First-principles data

* zinc-blende GaN (F-43m): GGA-PBE compression modulus 171 GPa; vs experimental value: GaN (hexagonal, P63mc): bulk modulus 210 GPa (Voigt average of measured single-crystal stiffnesses)
* NiCuHg2 (P4/mmm): BLYP density of states within about 0.2 eV of the Fermi energy 0.504 states/eV per atom, average Fermi velocity 6.581 10⁵ m/s
* trigonal Al3P2As (P3m1), +2.4% biaxial strain in the (0001) plane: GGA-PBE calculated Eg^dir 2.013 eV
* orthorhombic ordered InP0.6As0.4 (Imm2): PET-OMAD-S+D3(BJ) (machine-learned potential) compression modulus 65 GPa